Within r²SCAN+rVV10, Ba3BiP (space group Pnma) is found to have an electron mass (along a) of 0.20 m_e, an electron mass (along c) of 0.23 m_e and an electron mass (along b) of 0.29 m_e.
Li3Ni5OF11 (space group P1, no. 1) was studied in hybrid DFT (HSE06), where its theoretical least direct gap equals 4.53 eV.
Within DFT (r2SCAN), Ca4Ga2Ge5 (space group P2/m, no. 10) is found to have a wavelength (dip in reflectance) of 720 nm and a reflectance (dip in reflectance) of 42 %.
Pd2Cu5Ag (space group I4/mmm, no. 139) was studied in DFT (r2SCAN), where its field gradient Vzz (Pd) equals -1.12 ×10²¹ V/m², its field gradient's asymmetry (Pd) equals 0.31, its quadrupole coupling size (Pd) equals 17.8 MHz, its highest NQR line (Pd) equals 5.26 MHz, its field gradient Vzz (Ag) equals 5.13 ×10²¹ V/m² and its field gradient's asymmetry (Ag) equals 0.00.
AuZnIn4 (space group P4/mmm, no. 123) was studied in DFT (r2SCAN), where its absorption of a small sphere in water (400 to 700 nm) equals 8.0 μm²/μm³ and its absorption of a small sphere in water (700 to 1350 nm) equals 2.7 μm²/μm³.
HfF4 (space group P4_2/m, no. 84) was studied in hybrid DFT (HSE06), where its theoretical least direct gap equals 8.28 eV, its theoretical band gap with spin-orbit coupling equals 8.27 eV and its theoretical least direct gap with spin-orbit coupling equals 8.27 eV.
Within DFT (r2SCAN), Ta2NbFe8Ga (space group P3m1, no. 156) is found to have a mean Bader charge (Ta) of 0.91 e, a mean Bader charge (Nb) of 0.94 e, a mean Bader charge (Fe) of -0.34 e and a mean Bader charge (Ga) of 0.00 e.
Within r²SCAN + SOC, Cs3Pb2(CO3)3I (space group C2/m, no. 12) is found to have a valence spin splitting of 0.00 meV, a valence spin splitting coefficient α of 0.00 eV Å, a conduction spin splitting of 0.00 meV and a conduction spin splitting coefficient α of 0.00 eV Å.
Na4Ce3YS8 (space group R-3m, no. 166) was studied in DFT (r2SCAN), where its site moments (Ce) equals 0.99 μB.
GdZnGa (space group P6_3/mmc, no. 194) was studied in DFT (r2SCAN), where its elastic constant (C11) equals 177 GPa, its elastic constant (C12) equals 34.1 GPa, its elastic constant (C13) equals 53.1 GPa, its elastic constant (C33) equals 85.6 GPa and its elastic constant (C44) equals 61.0 GPa.
Sc2CrZrS6 (space group R3, no. 146) was studied in hybrid DFT (HSE06), where its theoretical least direct gap equals 0.64 eV.
NiIrGe2 (space group Pmn21) was studied in DFT (r2SCAN), where its states at the Fermi level equals 0.16 per eV per atom.